DFT results

Q: What does rev-vdW-DF2 give for the reaction Al(N(CH3)2)Br* → AlBr* + N(CH3)2* on Al-terminated D023-ZrAl3(110) (remark: this method puts whole depositions too far uphill)?
A: The reaction energy with each species adsorbed separately is 0.17 eV.

Q: What does r2SCAN+rVV10 give for an orthorhombic (Pca2_1) HfO2(001) ferroelectric capacitor with W(110) electrodes at zero bias (8 cation planes thick, bcc W strained to fit the film, abrupt single-domain model, polarization counted from cubic fluorite, with 1/2 N added for each outermost cation at its top interface, polarized away from the top interface, planes counted from the interface that the polarization points away from) (remark: not checked against measurements)?
A: The out-of-plane polar displacement of cations relative to anions in cation layer 2 is 0.28 Å, the out-of-plane polar displacement of cations relative to anions in cation layer 3 is 0.30 Å, the out-of-plane polar displacement of cations relative to anions in cation layer 4 is 0.30 Å, the out-of-plane polar displacement of cations relative to anions in cation layer 5 is 0.30 Å, the out-of-plane polar displacement of cations relative to anions in cation layer 6 is 0.31 Å and the out-of-plane polar displacement of cations relative to anions in cation layer 7 is 0.31 Å.